Simulation summary

Crystal & Method & Remark & Result \\
\hline
amorphous Zr72Al28 & r2SCAN meta-GGA & a learned potential made the glass & density 5.715 g/cm^3; average number of nearest neighbors per atom 12.09; mean bond length ⟨d⟩ 3.106 Å; formation energy per atom -0.172 eV/atom \\
a-SiAsSe (atomic ratio Si:As:Se = 7:16:77) & a learned potential & - & density 3.968 g/cm^3; number of atoms per unit volume 31.959 atoms/nm³; average number of nearest neighbors per atom 2.305 \\
amorphous Al58Si42 oxide & r2SCAN+rVV10 & a learned potential made the glass & density 2.76 g/cm^3 \\
a-Hf–Ti–O (31 at.% Hf, 2.3 at.% Ti and 66.7 at.% O) & r2SCAN+rVV10 & a learned potential made the glass & density 9.08 g/cm^3 \\
a-Al–Hf–O–N (34.3 at.% Al, 9.1 at.% Hf, 30.6 at.% O and 26 at.% N) & r2SCAN+rVV10 & a learned potential made the glass & density 4.95 g/cm^3 \\
FeMoB amorphous alloy (atomic ratio Fe:Mo:B = 71:7:22) & r2SCAN meta-GGA & a learned potential made the glass & density 7.536 g/cm^3; average number of nearest neighbors per atom 12.095; mean bond length ⟨d⟩ 2.488 Å; formation energy per atom 0.042 eV/atom \\
a-Hf–Al–O (22.4 at.% Hf, 13.1 at.% Al and 64.5 at.% O) & r2SCAN+rVV10 & a learned potential made the glass & density 7.641 g/cm^3; modulus of elasticity 154.238 GPa; average cation coordination number 5.693; mean bond length ⟨d⟩ 2.018 Å; formation energy per atom -3.556 eV/atom \\
a-GeSbTeSe (atomic ratio Ge:Sb:Te:Se = 34:16:42:8) & a learned potential & - & density 5.493 g/cm^3; number of atoms per unit volume 31.784 atoms/nm³; average number of nearest neighbors per atom 3.086 \\
a-Ti–Nb–Hf–O (16.9 at.% Ti, 12.5 at.% Nb, 1.9 at.% Hf and 68.8 at.% O) & r2SCAN+rVV10 & a learned potential made the glass & density 4.550 g/cm^3; modulus of elasticity 104.265 GPa; average cation coordination number 5.758; mean bond length ⟨d⟩ 1.966 Å; formation energy per atom -3.118 eV/atom \\
a-Hf–Si–O–N (32.3 at.% Hf, 2.8 at.% Si, 54.5 at.% O and 10.4 at.% N) & r2SCAN+rVV10 & a learned potential made the glass & density 9.26 g/cm^3 \\
a-Al–Si–Ca–O–N (27.3 at.% Al, 13.4 at.% Si, 2.6 at.% Ca, 28.9 at.% O and 27.7 at.% N) & r2SCAN+rVV10 & a learned potential made the glass & density 2.985 g/cm^3; modulus of elasticity 174.092 GPa; average cation coordination number 4.255; mean bond length ⟨d⟩ 1.856 Å; formation energy per atom -2.177 eV/atom \\
a-GeSiTeSe (atomic ratio Ge:Si:Te:Se = 11:5:68:16) & r2SCAN+rVV10 & a learned potential made the glass & density 5.17 g/cm^3 \\
a-GeAsS (atomic ratio Ge:As:S = 18:32:50) & r2SCAN+rVV10 & a learned potential made the glass & density 3.318 g/cm^3; modulus of elasticity 19.911 GPa; average number of nearest neighbors per atom 2.670; mean bond length ⟨d⟩ 2.314 Å; formation energy per atom -0.135 eV/atom \\
a-GeSiAsSe (atomic ratio Ge:Si:As:Se = 32:14:11:43) & a learned potential & - & density 4.194 g/cm^3; number of atoms per unit volume 36.406 atoms/nm³; average number of nearest neighbors per atom 3.031 \\
a-Al–La–O (35.2 at.% Al, 4.8 at.% La and 60 at.% O) & r2SCAN+rVV10 & a learned potential made the glass & density 3.650 g/cm^3; modulus of elasticity 133.074 GPa; average cation coordination number 4.825; mean bond length ⟨d⟩ 1.930 Å; formation energy per atom -3.297 eV/atom \\
a-AsTeSe (atomic ratio As:Te:Se = 16:6:78) & r2SCAN+rVV10 & a learned potential made the glass & density 4.420 g/cm^3; modulus of elasticity 12.670 GPa; average number of nearest neighbors per atom 2.180; mean bond length ⟨d⟩ 2.420 Å; formation energy per atom 0.049 eV/atom \\
amorphous Zn33Sn26In21Ga20 oxide & r2SCAN+rVV10 & a learned potential made the glass & density 6.08 g/cm^3 \\
a-La–Hf–Si–O (26 at.% La, 6.8 at.% Hf, 4.9 at.% Si and 62.3 at.% O) & r2SCAN+rVV10 & a learned potential made the glass & density 6.440 g/cm^3; modulus of elasticity 91.597 GPa; average cation coordination number 6.396; mean bond length ⟨d⟩ 2.357 Å; formation energy per atom -3.662 eV/atom \\
amorphous Si37Al36Sc27 oxynitride with 25% N & a learned potential & - & density 3.054 g/cm^3; number of atoms per unit volume 82.816 atoms/nm³; average cation coordination number 4.589 \\
a-Hf–Zr–O–N (34.7 at.% Hf, 3.4 at.% Zr, 33.4 at.% O and 28.5 at.% N) & r2SCAN+rVV10 & a learned potential made the glass & density 9.597 g/cm^3; modulus of elasticity 163.974 GPa; average cation coordination number 5.898; mean bond length ⟨d⟩ 2.136 Å; formation energy per atom -2.757 eV/atom \\
a-Sn–In–Ga–O (20.5 at.% Sn, 11.5 at.% In, 3.9 at.% Ga and 64.1 at.% O) & r2SCAN+rVV10 & a learned potential made the glass & density 6.553 g/cm^3; modulus of elasticity 120.138 GPa; average cation coordination number 5.617; mean bond length ⟨d⟩ 2.078 Å; formation energy per atom -1.779 eV/atom \\
a-InTeSe (atomic ratio In:Te:Se = 7:24:69) & r2SCAN+rVV10 & a learned potential made the glass & density 4.89 g/cm^3 \\
a-Zr–Ti–O (28 at.% Zr, 5.3 at.% Ti and 66.7 at.% O) & r2SCAN+rVV10 & a learned potential made the glass & density 5.261 g/cm^3; modulus of elasticity 132.136 GPa; average cation coordination number 6.425; mean bond length ⟨d⟩ 2.106 Å; formation energy per atom -3.602 eV/atom \\
a-GeTeS (atomic ratio Ge:Te:S = 40:43:17) & r2SCAN+rVV10 & a learned potential made the glass & density 4.88 g/cm^3 \\
a-SbTeS (atomic ratio Sb:Te:S = 12:78:10) & r2SCAN+rVV10 & a learned potential made the glass & density 5.584 g/cm^3; modulus of elasticity 19.870 GPa; average number of nearest neighbors per atom 2.327; mean bond length ⟨d⟩ 2.801 Å; formation energy per atom 0.059 eV/atom \\
a-Al–Y–Si–O–N (22.6 at.% Al, 9.1 at.% Y, 7.9 at.% Si, 54.3 at.% O and 6 at.% N) & r2SCAN+rVV10 & a learned potential made the glass & density 3.565 g/cm^3; modulus of elasticity 126.547 GPa; average cation coordination number 4.775; mean bond length ⟨d⟩ 1.945 Å; formation energy per atom -3.118 eV/atom \\
a-Al–B–Ti–O (22.9 at.% Al, 9.7 at.% B, 6.2 at.% Ti and 61.2 at.% O) & r2SCAN+rVV10 & a learned potential made the glass & density 3.002 g/cm^3; modulus of elasticity 119.533 GPa; average cation coordination number 4.380; mean bond length ⟨d⟩ 1.759 Å; formation energy per atom -3.047 eV/atom \\
a-Si–K–P–O (18.2 at.% Si, 9.1 at.% K, 9.1 at.% P and 63.6 at.% O) & r2SCAN+rVV10 & a learned potential made the glass & density 2.31 g/cm^3 \\
a-Zn–Hf–Ga–O (32.7 at.% Zn, 8.9 at.% Hf, 3.1 at.% Ga and 55.3 at.% O) & r2SCAN+rVV10 & a learned potential made the glass & density 6.37 g/cm^3 \\
a-Al–Si–Sr–O (21.6 at.% Al, 9.2 at.% Si, 9.2 at.% Sr and 60 at.% O) & a learned potential & - & density 3.122 g/cm^3; number of atoms per unit volume 72.097 atoms/nm³; average cation coordination number 4.780 \\
amorphous Hf53Ti25Si22 oxide & r2SCAN+rVV10 & a learned potential made the glass & density 6.56 g/cm^3 \\
amorphous Si50B45Al5 oxide & r2SCAN+rVV10 & a learned potential made the glass; the cells have voids & density 2.11 g/cm^3 \\